CH3NCH2 adsorbed on Co(0001)
functional: optB88-vdW//rev-vdW-DF2
remark: the same calculation in rev-vdW-DF2 missed its lab check on binding energies
ΔG_ads (harmonic approximation, 200 °C, 10 Pa): -0.08 eV
ΔG_ads (harmonic approximation, 300 °C, 10 Pa): 0.19 eV
ΔG_ads (harmonic approximation, 400 °C, 10 Pa): 0.46 eV